| crystal | space group | case | theory | remark | me* [m_e] |
|---|---|---|---|---|---|
| Ca1 Hf2 O6 Pb1 | P4/mmm, No. 123 | - | r2SCAN | - | 0.69 |
| Al1 B2 N3 | C2/m, No. 12 | - | rev-vdW-DF2 | doubtful | 0.67 |
| H1 Li1 Nb1 O6 Ta1 | R3, No. 146 | - | PBE | doubtful | 1.74 |
| LiAlO2 | P41212 | -0.8% biaxial strain in the (001) plane | PBE | - | 0.46 |